First-principles data

compound & case & theory & remark & BE(Ir 4f7/2) relative to the Fermi edge with single-line experimental calibration [eV] & Ir 4f7/2 binding energy shift relative to the substrate peak [eV] \\
\hline
adsorbate-free Ir (111) facet & surface Ir atom (bonded to 9 Ir, and to Ga of the adsorbate; level with the adsorbate-free surface's top heavy atom; one of 3 alike) beside reacted GaEt3 (split into C2H5Ga (on Ir) and 2 × C2H5 (on Ir)), adsorbate coverage of 0.98 per nm² & RPBE ΔSCF on r2SCAN+rVV10 geometries & its lab check passed, but had no case like this; other products may be lower & 60.30 & -0.51 \\